First-principles data

Task: estimate the DFT-PBEsol result for Sr₂Si₂AsP₃ (space group C2) (remark: doubtful).
Answer: static relative permittivity 17

Q: What does DFT-PBEsol give for magnesium metasilicate (MgSiO₃) (space group C2/m)?
A: The static relative permittivity is 8.
Experimentally, MgSiO3 (phase not stated) has a static permittivity of 6 (ceramic, at 1 MHz).

Q: What does DFT-PBEsol give for Na4H2O2BrCl (space group Pm)?
A: The static relative permittivity is 7.

Q: What does DFT-r2SCAN give for Cd₂MgS₂Te (space group Imm2)?
A: The static relative permittivity is 9.

Task: estimate the r2SCAN+D3(BJ) result for TiBi₂SrO₆ (space group R3) (P = 4 GPa).
Answer: static relative permittivity 33

Q: What does DFT-PBEsol give for scheelite-type zirconium germanate (+1.5% (001) biaxial strain)?
A: The static relative permittivity is 19.

Task: estimate the DFT-PBEsol result for TiZrSr₂O₆ (space group C2/m) ((001) in-plane biaxial strain of +1.6%, no out-of-plane cell relaxation).
Answer: static relative permittivity 169

Task: estimate the DFT-r2SCAN result for HfMgF₆ (space group C2/m) (remark: doubtful: the cell's symmetry or starting geometry may have kept it from a lower structure).
Answer: static relative permittivity 5

Q: What does DFT-PBEsol give for WInAlO₆ (space group P312) (+2% (10-10) biaxial strain) (remark: doubtful: two programs disagree under PBEsol)?
A: The static relative permittivity is 35.

Task: estimate the DFT (LDA) result for aluminium niobate (AlNbO₄) (space group F-43m).
Answer: static relative permittivity 4
When AlNbO4 (C2/m) is measured, the static permittivity is 12 (ceramic, at microwave frequency).

Task: estimate the DFT-r2SCAN result for Ga₂LiRbS₄ (space group I-4).
Answer: static relative permittivity 12

Q: What does DFT-PBEsol give for BeCd2S2Se (space group I-4m2) (remark: doubtful)?
A: The static relative permittivity is 10.